Computed values

| compound | symmetry | theory | formation energy [eV per atom] |
|---|---|---|---|
| HfZnO3 | R-3c, No. 167 | HSE06 hybrid DFT | -2.72 |